Simulation summary

At the GGA-PBEsol level, the band of the Si-O stretch of OH bonded to Si (mixed with the bend of OH bonded to Si; the lower in wavenumber of 2 such; one mode per cell) at the reacting site before the step O-HfCl2(OH)* + H2O → O-HfCl(OH)2* + HCl (earlier: HfCl4 binds at O-H and loses Cl as HCl, then H2O replaces the grafted group's Cl with OH, releasing HCl) on hydroxylated (101) face of α-cristobalite SiO<sub>2</sub> with 4.9 OH nm⁻² present as single silanols (cell area 1.6 nm²) (remark: not checked against measurements; rough, from few k-points) shows an IR band intensity per simulation cell (sum over both field directions parallel to the surface) of 43 km/mol.